DFT results

- amorphous In-Ga-Zn oxide (In:Ga:Zn = 4:2:3), hydroxyl's O at interstitial H (charge -1; with two electrons trapped on metals): LAK on r²SCAN geometries (remark: such values missed their lab check; a learned potential made the glass; most sites may ionize in a larger cell; some sites include a lasting rearrangement of the glass; most sites are probably less stable than at charge +1) ¹⁷O NMR quadrupolar coupling magnitude abs(C_Q), averaged over 23 sites 5.48 MHz, lower end of the range of ¹⁷O C_Q magnitudes across 23 sites 2.81 MHz, upper end of the range of ¹⁷O C_Q magnitudes across 23 sites 6.89 MHz, SD (1σ) of abs(C_Q) for ¹⁷O over 23 sites 0.98 MHz, ¹⁷O C_Q magnitude (mean of the 3 sites with 1 Ga and 1 Zn neighbors) 5.58 MHz, size of the quadrupole coupling C_Q of ¹⁷O (mean over the 4 sites where it's bonded to 2 In) 5.93 MHz
- amorphous Ga-Zn oxide (Ga:Zn = 1:1), hydroxyl's O at interstitial H (charge -1; with two electrons trapped on metals): r2SCAN (remark: such values missed their lab check; a learned potential made the glass; some sites may ionize in a larger cell; most sites include a lasting rearrangement of the glass; most sites are probably less stable than at charge +1) ¹⁷O NMR quadrupolar coupling magnitude abs(C_Q), averaged over 8 sites 6.13 MHz, lower end of the range of ¹⁷O C_Q magnitudes across 8 sites 4.49 MHz, upper end of the range of ¹⁷O C_Q magnitudes across 8 sites 7.00 MHz, SD (1σ) of abs(C_Q) for ¹⁷O over 8 sites 0.97 MHz
- amorphous Ga2O3, hydroxyl's O at an O vacancy holding two H (charge +2): HSE06 on r²SCAN geometries (remark: such values missed their lab check; a learned potential made the glass) ¹⁷O NMR quadrupolar coupling magnitude abs(C_Q), averaged over 4 sites 6.02 MHz, lower end of the range of ¹⁷O C_Q magnitudes across 4 sites 4.85 MHz, upper end of the range of ¹⁷O C_Q magnitudes across 4 sites 8.02 MHz, SD (1σ) of abs(C_Q) for ¹⁷O over 4 sites 1.38 MHz
- amorphous InGaZnO4 quenched at 270 K/ps, hydroxyl's O at an O vacancy holding two H (charge +2): r2SCAN (remark: such values missed their lab check; a learned potential made the glass; some sites include a lasting rearrangement of the glass) ¹⁷O NMR quadrupolar coupling magnitude abs(C_Q), averaged over 8 sites 5.38 MHz, lower end of the range of ¹⁷O C_Q magnitudes across 8 sites 4.12 MHz, upper end of the range of ¹⁷O C_Q magnitudes across 8 sites 6.17 MHz, SD (1σ) of abs(C_Q) for ¹⁷O over 8 sites 0.75 MHz
- In-Zn-O in the amorphous phase (In:Zn at. ratio 1:1), O atom (of those within 4 Å) whose 1s level changes most at interstitial H (charge -1): r2SCAN (remark: such values missed their lab check; a learned potential made the glass; some sites may ionize in a larger cell; some sites include a lasting rearrangement of the glass; most sites probably have a lower form) ¹⁷O NMR quadrupolar coupling magnitude abs(C_Q), averaged over 16 sites 3.20 MHz, lower end of the range of ¹⁷O C_Q magnitudes across 16 sites 1.40 MHz, upper end of the range of ¹⁷O C_Q magnitudes across 16 sites 5.97 MHz, SD (1σ) of abs(C_Q) for ¹⁷O over 16 sites 1.24 MHz, ¹⁷O C_Q magnitude (mean of the 3 sites with 2 In and 1 Zn neighbors) 5.23 MHz, ¹⁷O C_Q magnitude (mean of the 4 sites with 2 In and 2 Zn neighbors) 2.27 MHz
- a-InGaZnO (In:Ga:Zn = 10:1:1), hydroxyl's O at interstitial H (charge +1): r2SCAN (remark: such values missed their lab check; a learned potential made the glass; some sites aren't minima in HSE06; some sites include a lasting rearrangement of the glass) ¹⁷O NMR quadrupolar coupling magnitude abs(C_Q), averaged over 15 sites 5.27 MHz, lower end of the range of ¹⁷O C_Q magnitudes across 15 sites 3.69 MHz, upper end of the range of ¹⁷O C_Q magnitudes across 15 sites 6.72 MHz, SD (1σ) of abs(C_Q) for ¹⁷O over 15 sites 0.97 MHz, size of the quadrupole coupling C_Q of ¹⁷O (mean over the 4 sites where it's bonded to 2 In) 5.83 MHz, ¹⁷O C_Q magnitude (mean of the 4 sites with 2 In and 1 Zn neighbors) 4.81 MHz
- amorphous In-Ga-Zn oxide (In:Ga:Zn = 1:1:2), O atom (of those within 4 Å) whose 1s level changes most at an O vacancy holding two H (charge 0): LAK on r²SCAN geometries (remark: such values missed their lab check; a learned potential made the glass; some sites include a lasting rearrangement of the glass) ¹⁷O NMR quadrupolar coupling magnitude abs(C_Q), averaged over 5 sites 2.94 MHz, lower end of the range of ¹⁷O C_Q magnitudes across 5 sites 1.64 MHz, upper end of the range of ¹⁷O C_Q magnitudes across 5 sites 5.01 MHz, SD (1σ) of abs(C_Q) for ¹⁷O over 5 sites 1.50 MHz
- In-Ga-O in the amorphous phase (In:Ga at. ratio 3:1), hydroxyl's O at interstitial H (charge +1): r2SCAN (remark: such values missed their lab check; a learned potential made the glass; some sites aren't minima in HSE06; some sites include a lasting rearrangement of the glass) ¹⁷O NMR quadrupolar coupling magnitude abs(C_Q), averaged over 16 sites 5.24 MHz, lower end of the range of ¹⁷O C_Q magnitudes across 16 sites 3.79 MHz, upper end of the range of ¹⁷O C_Q magnitudes across 16 sites 6.87 MHz, SD (1σ) of abs(C_Q) for ¹⁷O over 16 sites 1.01 MHz, ¹⁷O C_Q magnitude (mean of the 4 sites with 2 In and 1 Ga neighbors) 4.81 MHz, size of the quadrupole coupling C_Q of ¹⁷O (mean over the 9 sites where it's bonded to 3 In) 5.01 MHz
- In-Zn-O in the amorphous phase (In:Zn at. ratio 5:1), O atom (of those within 4 Å) whose 1s level changes most at an O vacancy holding one H (charge +1): r2SCAN (remark: such values missed their lab check; a learned potential made the glass) ¹⁷O NMR quadrupolar coupling magnitude abs(C_Q), averaged over 6 sites 3.47 MHz, lower end of the range of ¹⁷O C_Q magnitudes across 6 sites 1.40 MHz, upper end of the range of ¹⁷O C_Q magnitudes across 6 sites 5.74 MHz, SD (1σ) of abs(C_Q) for ¹⁷O over 6 sites 1.80 MHz
- In-Zn-O in the amorphous phase (In:Zn at. ratio 1:5), hydroxyl's O at interstitial H (charge +1): HSE06 on r²SCAN geometries (remark: such values missed their lab check; a learned potential made the glass; most sites include a lasting rearrangement of the glass) ¹⁷O NMR quadrupolar coupling magnitude abs(C_Q), averaged over 8 sites 5.80 MHz, lower end of the range of ¹⁷O C_Q magnitudes across 8 sites 3.23 MHz, upper end of the range of ¹⁷O C_Q magnitudes across 8 sites 6.94 MHz, SD (1σ) of abs(C_Q) for ¹⁷O over 8 sites 1.25 MHz
- amorphous In-Ga-Zn oxide (In:Ga:Zn = 2:1:1), O atom (of those within 4 Å) whose 1s level changes most at interstitial H (charge -1): LAK on r²SCAN geometries (remark: such values missed their lab check; a learned potential made the glass; some sites include a lasting rearrangement of the glass; most sites probably have a lower form) ¹⁷O C_Q magnitude (mean of the 3 sites with 2 In and 2 Zn neighbors) 2.75 MHz, size of the quadrupole coupling C_Q of ¹⁷O (mean over the 3 sites where it's bonded to 1 In, 1 Ga and 1 Zn) 4.07 MHz
- a-InGaZnO (In:Ga:Zn = 4:1:1), hydroxyl's O at interstitial H (charge -1; with two electrons trapped on metals): HSE06 on r²SCAN geometries (remark: such values missed their lab check; a learned potential made the glass; some sites may ionize in a larger cell; some sites aren't minima in HSE06; some sites include a lasting rearrangement of the glass; most sites are probably less stable than at charge +1) size of the quadrupole coupling C_Q of ¹⁷O (mean over the 4 sites where it's bonded to 3 In) 5.45 MHz, ¹⁷O C_Q magnitude (mean of the 3 sites with 1 In and 1 Ga neighbors) 6.44 MHz
- In-Zn-O in the amorphous phase (In:Zn at. ratio 1:2), hydroxyl's O at interstitial H (charge +1): LAK on r²SCAN geometries (remark: such values missed their lab check; a learned potential made the glass; some sites aren't minima in HSE06; some sites include a lasting rearrangement of the glass) ¹⁷O NMR quadrupolar coupling magnitude abs(C_Q), averaged over 8 sites 5.24 MHz, lower end of the range of ¹⁷O C_Q magnitudes across 8 sites 3.09 MHz, upper end of the range of ¹⁷O C_Q magnitudes across 8 sites 7.14 MHz, SD (1σ) of abs(C_Q) for ¹⁷O over 8 sites 1.45 MHz
- amorphous In-Ga-Zn oxide (In:Ga:Zn = 3:1:2), O atom (of those within 4 Å) whose 1s level changes most at an O vacancy (charge 0): r2SCAN (remark: such values missed their lab check; a learned potential made the glass; some sites may ionize in a larger cell; some sites include a lasting rearrangement of the glass) ¹⁷O NMR quadrupolar coupling magnitude abs(C_Q), averaged over 18 sites 3.09 MHz, lower end of the range of ¹⁷O C_Q magnitudes across 18 sites 0.30 MHz, upper end of the range of ¹⁷O C_Q magnitudes across 18 sites 6.06 MHz, SD (1σ) of abs(C_Q) for ¹⁷O over 18 sites 1.36 MHz, ¹⁷O C_Q magnitude (mean of the 3 sites with 3 In and 1 Zn neighbors) 1.70 MHz, size of the quadrupole coupling C_Q of ¹⁷O (mean over the 3 sites where it's bonded to 1 In, 1 Ga and 2 Zn) 3.01 MHz
- amorphous In-Ga-Zn oxide (In:Ga:Zn = 1:3:6), hydroxyl's O at an O vacancy holding two H (charge +2): HSE06 on r²SCAN geometries (remark: such values missed their lab check; a learned potential made the glass; some sites aren't minima in HSE06; some sites include a lasting rearrangement of the glass) ¹⁷O NMR quadrupolar coupling magnitude abs(C_Q), averaged over 4 sites 6.18 MHz, lower end of the range of ¹⁷O C_Q magnitudes across 4 sites 4.42 MHz, upper end of the range of ¹⁷O C_Q magnitudes across 4 sites 7.56 MHz, SD (1σ) of abs(C_Q) for ¹⁷O over 4 sites 1.45 MHz